Simulation summary

Task: estimate the r2SCAN result for a (11-20)-oriented FeNi6 surface in No. 148 (9.8 Å slab).
Answer: net magnetic moment 1.07 μB per atom

Task: estimate the HSE06 result for a (1 1 0)-oriented Fe8Si surface in No. 139 (10.3 Å slab).
Answer: net magnetic moment 2.54 μB per atom

Task: estimate the LDA result for a (11-20)-oriented PtNi3 surface in No. 166 (3.9 Å slab).
Answer: net magnetic moment 0.66 μB per atom

Q: What does rVV10 give for a sheet of MoSn4S10 in C2/m (1 layer)?
A: The net magnetic moment is 0.06 μB per atom.

Q: What does HSE06 give for a (11-20)-oriented FePt2Au surface in No. 166 (8.3 Å slab)?
A: The net magnetic moment is 1.03 μB per atom.

Task: estimate the PBEsol result for the (10-10) surface of Y2MnGa3 in P63/mmc (14.3 Å film).
Answer: net magnetic moment 0.47 μB per atom

Q: What does r2SCAN give for a (10-10)-oriented Zr2CoGa3 surface in No. 194 (4.5 Å slab)?
A: The net magnetic moment is 0.37 μB per atom.

Q: What does LDA give for FeGaGe in No. 70?
A: The net magnetic moment is 0.40 μB per atom.

Task: estimate the sX-LDA result for neodymium oxysulfide (Nd2O2S) in No. 164.
Answer: net magnetic moment 1.20 μB per atom

Task: estimate the optPBE-vdW result for a (110) film of HfTiCu (about 11 Å thick, with Au for the outermost Cu).
Answer: net magnetic moment 0.21 μB per atom

Task: estimate the PBEsol+SOC result for the (001) surface of Gd2S3 in Pnma (7.5 Å film).
Answer: net magnetic moment 2.78 μB per atom

Q: What does r²SCAN+D3(BJ) give for a nanosheet of Cu2MoCl6 in No. 148 (number of layers: 1)?
A: The net magnetic moment is 0.22 μB per atom.

Task: estimate the HSE12 result for a (11-20)-oriented CoAg surface in No. 156 (5.4 Å slab) (remark: doubtful: the cells may be in different spin or electronic states, so their differences needn't come from the stated change).
Answer: net magnetic moment 1.02 μB per atom

Task: estimate the PBEsol result for Fe6IrSn in C2/m.
Answer: net magnetic moment 1.83 μB per atom

Q: What does AM05 give for the (001) surface of ZnVO3 in Pnma (7.5 Å film)?
A: The net magnetic moment is 0.20 μB per atom.

Q: What does vdW-DF-C09 give for the (010) surface of FePd3Cu in Cmcm (8.9 Å film)?
A: The net magnetic moment is 0.84 μB per atom.